With r²SCAN, we obtain for tetragonal Hf2AgAu3 (P4mm, tetragonal) a ΔHf of -0.5 eV/atom.
With r²SCAN, we obtain for rhombohedral Hg2Pt3O8 (R-3m, rhombohedral) a ΔHf of -0.6 eV/atom.
Calculations on trigonal NaCaPuCl6 (P-31c, trigonal) with r2SCAN+rVV10 yield a ΔHf of -2.5 eV/atom.
Calculations on triclinic CoTi3V2(PO4)6 (P1, triclinic) with r2SCAN+U yield a ΔHf of -2.6 eV/atom.
Calculations on orthorhombic K2Mn(SO4)F3 (Pbcn, orthorhombic) with r2SCAN+U yield a ΔHf of -2.4 eV/atom.
With r2SCAN+U, we obtain for monoclinic RbVP2O7 (P2_1/c, monoclinic) a ΔHf of -2.6 eV/atom.
Calculations on tetragonal TiPd4Zn5 (P4/mmm, tetragonal) with r²SCAN yield a ΔHf of -0.5 eV/atom.
With r²SCAN, we obtain for orthorhombic VNiPd (Pmmn, orthorhombic) a ΔHf of -0.2 eV/atom.